Crystal, Space group, Case, Theory, Remark, Result
a single Mn adatom on Au(111), -, -, transition-state theory on PBEsol with r2SCAN+rVV10's prefactor, the same calculation in r2SCAN+rVV10 missed its lab check on barriers, k_hop per path along the easiest direction (T = 25 °C) 1.1e+11 s⁻¹
a shorted capacitor of polar (Pca21) ZrO2 (111) between Ru(0001) electrodes, -, "6 cation planes thick, hcp Ru strained to fit the film, abrupt single-domain model, polarization counted from cubic fluorite, with 1/2 O removed and 1/2 F added for each outermost cation at its top interface, polarized away from the top interface", r2SCAN+rVV10, not checked against measurements; includes any change in the interface's reconstruction, "energy change from the stoichiometric interface (relative to O2 and F2 at 0 K, uncorrected) -0.14 eV per O replaced"
amorphous In-Ga-Zn-O (In:Ga:Zn = 1:4:1), -, "O atom (bonded to 3 Ga and 1 Zn at 1.85 to 2.17 Å), pristine, quenched model 7", DFT-r2SCAN, such values missed their lab check; a learned potential made the glass, ¹⁷O NMR quadrupolar coupling parameter C_Q -2.39 MHz; EFG asymmetry parameter η 0.47
ZrO2, No. 137, "tetragonal structure, [100] uniaxial tensile stress, remaining stresses relaxed to zero", DFT-r2SCAN, past the first instability in r2SCAN, "σ_true (tension, ε = 17.5%) 22.2 GPa; σ_true (tension, ε = 20%) 23.2 GPa; σ_true (tension, ε = 22.5%) 24.5 GPa; σ_true (tension, ε = 25%) 25.8 GPa; σ_true (tension, ε = 27.5%) 26.9 GPa; σ_true (tension, ε = 30%) 27.4 GPa"
GaF3(01-12) with one added GaF3 unit, -, "added Ga atom (originally bonded to 6 F) carrying 2 OCH3 (the surface has 2 F fewer), 2.01 nm² cell", r2SCAN+rVV10, -, "atoms-in-molecules (AIM) Bader charge of Ga 2.12 e; overall QTAIM (Bader) charge of the ligands -1.17 e; outward shift of the Ga atom -0.01 Å; shortest gallium–surface bond length 1.96 Å; CN of Ga to the surface (remaining bonds, excluding ligands) 3"
an O vacancy in amorphous In-Ga-Zn oxide (In:Ga:Zn = 3:1:1), -, "168-atom sample no. 7, Fermi level at the conduction band minimum, against ½O2", DD-PBE0, a learned potential made the glass; not checked against measurements, "lowest defect formation energy over all sites, charge state +2 1.98 eV"
transition state of the gas-phase silylation Ni(tmeda)Cl2 + SiH4 → Ni(tmeda)(SiH3)Cl + HCl, -, triplet path; tmeda: tetramethylethylenediamine, ωB97X-D3(BJ), -, incipient H–Cl bond distance 1.38 Å; Mayer bond index for the forming H-Cl bond 0.71
"unsaturated bond on a Si atom bonded to three other Si atoms, close to the interface of Al2O3 on Si(001)", -, "0.5 Å into the Si from interface 2, the lower (001) face of Si against Al2O3, total charge 0, reaction: Si• + HCl → Si-Cl + H", DFT-HSE06, one path at one site in one model; an end point may not be fully relaxed; not checked against measurements, "reaction energy referenced to isolated reactants, with the products fully separated 0.51 eV"
"(Sc_Mg)_2(Li_Mg)_2 in rock-salt MgO, 16-f.u. cell", -, "lowest-energy arrangement found, stress-free, space group C2/m, pseudocubic axes with a ≤ b ≤ c, single domain at 0 K, clamped strain", r2SCAN+rVV10 with PBEsol's Born charges and ε∞, "not checked against measurements; r2SCAN+rVV10 misses the rise in permittivity seen in real (Be,Mg)O films", dielectric constant along c between fields of ±1 MV/cm 12.0; electric-field-induced polarisation in the c direction at 1 MV/cm 0.97 μC cm⁻²; energy storage density at 1 MV/cm along c 0.49 J/cm³
decomposition of AlI3* to AlI2* + I* over Al/Ni-terminated NiAl(110) in the presence of coadsorbed PF3 (3.2 nm⁻²), -, lateral cell area: 0.94 nm², harmonic transition-state theory on optB88-vdW//rev-vdW-DF2, "the same calculation in rev-vdW-DF2 missed its lab check on clean surfaces' barriers; it may split as it lands; the saddle has no imaginary mode on a rigid slab; the layer rearranges into a higher form than its reference, and a lower one may exist; an earlier saddle may be higher; may be too fast, as any rise to the separated fragments isn't counted", "log10(k1/s⁻¹), forward step, T = 200 °C 11.5; log10(k1/s⁻¹), forward step, T = 300 °C 11.6; log10(k1/s⁻¹), forward step, T = 400 °C 11.7"
OH-terminated α-cristobalite SiO2(101) with 4.9 OH nm⁻² as single silanols, -, "reaction O-B(OiPr)2* + H2O → O-B(OH)(OiPr)* + iPrOH (co-reactant's ligand exchange; following O-H* + B(OiPr)3 → O-B(OiPr)2* + iPrOH; the grafted B is bonded to one O of the surface), lateral cell size 1.63 nm²", RPBE//r2SCAN+rVV10, not checked against measurements, "reactant adsorption energy (negative if bound) -0.18 eV; ΔE_rxn (separated reactants → separated products) -0.06 eV; ΔE from infinitely separated reactants to infinitely separated products for the best of the sites tested -0.23 eV; reaction energy ΔEr before product desorption, referenced to the separated reactants -0.23 eV; desorption energy E_des of the gaseous product 0.17 eV"
cubic diamond (C), -, "substitutional Ni impurity (Ni(C)), charge -2, spin 1, about C3v symmetry, nucleus: Ni with 4 C at 1.77 to 1.78 Å, part of the defect and with the most spin", DFT-HSE06, -, ∫(ρ↑ − ρ↓) dV over the atom's Voronoi cell 1.199 electrons; site-projected net spin of s character (PAW sphere) 0.005 electrons; p-orbital spin population in the atom's PAW sphere 0.123 electrons; d-projected spin magnetization within the atom's PAW sphere 0.985 electrons